At the LAK on r²SCAN geometries level, an O atom (of a hydroxyl; neighbours Ga at 1.89 Å (which has 5 O), In at 2.08 Å (5 O); H at 1.013 Å; 1.01 Å from the defect) at interstitial H (charge +1; as a hydroxyl; nearest metals Ga at 2.5 Å, In at 2.6 Å, In at 2.7 Å, In at 2.9 Å and Ga at 2.9 Å) in amorphous InGaZnO4 (a-InGaZnO4) (remark: such values missed their lab check; a learned potential made the glass; includes a lasting rearrangement of the glass; the sign means little, as η is near 1) shows an electric quadrupole coupling constant C_Q of the O-17 nucleus of -3.71 MHz and an asymmetry parameter of the nuclear quadrupole interaction of 0.86.